| Crystal | Space group | Theory | Lattice constant a [Å] | Lattice constant c [Å] | Density [g/cm³] | Mean distance to the nearest neighbour [Å] |
|---|---|---|---|---|---|---|
| Cd5Zn2Se2Te5 | R3m | r²SCAN | 4.457 | 76.92 | 5.606 | 2.702 |